Calculated properties

Task: estimate the GGA-PBEsol result for orthorhombic MnCo2Al2Ga2 (space group Fmm2).
Answer: ΔHf -0.36 eV atom⁻¹

Task: estimate the MACE-MPA-0 (machine-learned potential) result for tetragonal U2PtC2 (space group I4/mmm).
Answer: elastic stiffness c44 51.68 GPa, isotropic Poisson ratio (VRH) 0.336, longitudinal sound velocity vl (polycrystalline) 4.014 km/s, polycrystalline transverse sound velocity 1.996 km/s and ΘD (elastic) 268.1 K

Task: estimate the PBEsol+DMFT result for orthorhombic Cu3TlS6 (space group Cmmm).
Answer: largest local d moment surviving at long times in the paramagnet 0.023 μ_B, maximum instantaneous local moment of a d shell 0.450 μ_B and quasi-particle mass in units of the bare band mass 1.007

Q: What does r²SCAN give for tetragonal MnIrCoAl (space group P4/nmm)?
A: The net magnetization is 1.18 Bohr magnetons per atom.

Q: What does GGA-PBEsol give for tetragonal MnCo2In3 (space group P4/mmm)?
A: The elastic stiffness c13 is 107.2 GPa, the elastic stiffness c33 is 141.2 GPa, the elastic stiffness c44 is 85.56 GPa, the largest local magnetic moment (spin contribution) is 3.077 μ_B, the isotropic Poisson ratio (VRH) is 0.306 and the longitudinal sound velocity vl (polycrystalline) is 4.528 km/s.

Task: estimate the GGA-PBEsol result for monoclinic Lu2NiZnO6 (space group C2/m).
Answer: volumetric mass density 9.033 g/cm³, average nearest-neighbor distance 1.941 angstrom, cell length a 9.144 angstrom, b-axis length 5.194 angstrom, unit-cell parameter c 5.263 angstrom and angle β between the conventional lattice vectors a and c 123.0 °

Task: estimate the MACE-MPA-0 (machine-learned potential) result for orthorhombic Hf2MnNi2 (space group Immm).
Answer: ΔHf -0.35 eV atom⁻¹

Task: estimate the DFT-LDA result for triclinic C28H12F4N4O2S2 (space group P-1) (under 1 GPa) (remark: doubtful: the gap is so narrow that the bands may be inverted).
Answer: reciprocal of the direction-averaged inverse hole effective mass 1.419 m_0

Q: What does HSE give for tetragonal Sr4Zr3O10 (space group I4/mmm) (uniaxial strain ∥ [100]: +2%)?
A: The calculated direct gap Eg,dir is 5.059 eV, the E(ε) − E(0) is 4.505 meV/atom and the uniaxial stress (tension positive) is 4.969 GPa.

Task: estimate the PET-OMAD-S (machine-learned potential) result for monoclinic Si7Ge5 (space group Cm) (remark: without LO-TO splitting).
Answer: highest Γ-point phonon frequency 334 cm^-1

Task: estimate the WC result for orthorhombic CsGaTe2 (space group Ama2).
Answer: conduction-band effective mass 0.79 m_0

Q: What does GGA-PBEsol give for orthorhombic AgAlSe2 (space group Pna2_1) (lattice fixed to that of AgAlS2) (remark: doubtful: a control may not isolate what it is meant to, or may not be quite as described)?
A: The conduction-band effective mass is 0.23 m_0.